Within DD-RSH-CAM, KAgC₂ [P4₂/mmc, #131] is found to have a computed band gap of 5.12 eV. Within DFT (LDA), the PbSnSSe(0 1 0) surface [Cm, #8] (18.8 Å thick film) is found to have a computed direct gap E_g,dir of 0.758 eV. Sr4Hf3TiO12 [P-1] was studied in DFT-PBEsol, where its length of lattice vector a equals 5.687 angstrom, its b lattice parameter equals 5.697 angstrom and its unit-cell edge length c equals 8.060 angstrom. Within PET-OMat-S (machine-learned potential), Ta6Mo5Co [Immm] is found to have a shear modulus (VRH average) of 75.71 GPa, a VRH Young's modulus of 203.7 GPa, an isotropic Poisson ratio (VRH) of 0.345, a polycrystalline longitudinal elastic wave velocity v_l of 4.843 km/s, an aggregate shear-wave velocity V_S of 2.355 km/s and a Debye temperature Θ_D from the average sound velocity of 309.7 K. Within DFT-HSE06, a neutral Sb vacancy (site 1 of 3) in B6P2AsSb3 [P3m1] (48-atom cell) is found to have a computed width of the largest electronic gap close to E_F of 0.544 eV, a computed HOMO-LUMO energy gap ΔE_HL of 0.544 eV, a total spin moment per cell of 1 μ_B and a largest single-site spin moment (m_max) of 0.369 μ_B. SrPtSn₃ [Fmm2, #42] was studied in SevenNet-l3i5 (machine-learned potential), where its incompressibility equals 65 GPa. A neutral sulfur vacancy (VS) (site 6 of 6) in CdZn₂S₃ [Cm, #8] (36-atom cell, chemical potentials of the pure elements) was studied in r²SCAN+D3(BJ), where its formation energy equals 2.46 eV. Within HISS, Hf₂GaN [R3̄m, #166] is found to have a density of electronic states g(E) within roughly 0.4 eV on either side of the Fermi level of 0.282 states/eV per atom. the Ba₂MgSeO₆(1 1 0) surface [Fm3̄m, #225] (11.2 Å thick film) was studied in SOGGA (remark: doubtful: it includes the strain energy of another functional's geometry), where its γ_surf equals 1.17 J m-2. A neutral Al-on-P antisite in InAlPAs [P-4m2] (32-atom cell) was studied in DFT-HSE06, where its computed width of the largest electronic gap close to E_F equals 0.743 eV and its computed HOMO-LUMO energy gap ΔE_HL equals 0.000 eV. Substitutional gallium on the silicon site (GaSi) in MgCu₂SiS₄ [I4̄2m, #121] (substituted fraction x = 1/4) was studied in r²SCAN+SOC (remark: doubtful: it includes the strain energy of another functional's geometry), where its substitution energy equals 0.27 eV. Within DFT-r2SCAN, a thin (110)-oriented layer of Sc₃Pd₂Zn (≈9 Å thick, Pd → Au substitution at the outermost Pd sites) is found to have a density of electronic states g(E) within roughly 0.2 eV on either side of the Fermi level of 0.813 states/eV per atom.